Calculated properties

Va_N–Fe_Ga in wurtzite gallium(III) nitride (space group P63mc) (most favourable atomic arrangement for each defect charge) was studied in DFT (r2SCAN) (remark: not checked against measurements), where its transition level ε(0/-1) measured from the VBM equals 1.73 eV, its pressure coefficient of ε(0/-1) − EV equals -14 meV/GPa and its pressure coefficient of the depth of the (0/-1) charge transition level below the conduction band edge equals 50 meV/GPa.

interstitial fluorine in amorphous indium gallium zinc oxide (In:Ga:Zn = 5:1:3) (site mean) was studied in DD-PBE0 + transition-state theory with r2SCAN prefactors (remark: a learned potential made the glass; not checked against measurements; a lower hop is often missed; one hop doesn't show how mobile it is), where its log₁₀(k/s⁻¹) for the lowest-barrier F hop to another site, q = -1, 100 °C equals 0.1, its log₁₀(k/s⁻¹) for the lowest-barrier F hop to another site, q = -1, 250 °C equals 3.8 and its log₁₀(k/s⁻¹) for the lowest-barrier F hop to another site, q = -1, 400 °C equals 5.9.